Task: estimate the DD-PBE0 on HSE06 geometries result for Ca on Zr's site in monoclinic ZrO2 [P21/c] (charge -1, spin 1/2, about C1 symmetry, nucleus: Zr with 7 O at 2.03 to 2.31 Å, 4.55 Å from the atom with the most spin) (remark: this charge is never the stable one).
Answer: ⁹¹Zr quadrupole coupling constant CQ -24.6 MHz and atomic spin population (Voronoi partitioning) 0.000 electrons

Task: estimate the DD-PBE0 on HSE06 geometries result for the Al_Hf-N_O complex in ordered Hf0.5Zr0.5O2 [Pc] (polar orthorhombic phase, Hf and Zr in alternate (001) planes, charge +1, spin 1/2, on the O site with 2 Hf and 1 Zr at a mean 2.11 Å, about C1 symmetry, nucleus: Zr with 7 O at 2.04 to 2.30 Å, 3.08 Å from the atom with the most spin).
Answer: ⁹¹Zr quadrupole coupling constant CQ -41.8 MHz and atomic spin population (Voronoi partitioning) 0.009 electrons